Crystal	Space group	Method	Calculated electronic band gap [eV]
Co1 In1 Se3 Zr1	#63	HSE06	0.7
C1 Si2 Y4	#12	r²SCAN	0.0
NaB6C6N12H30I	#148	HSE06	5.3
Sc5FeZn4	P4/mmm	r²SCAN	0.0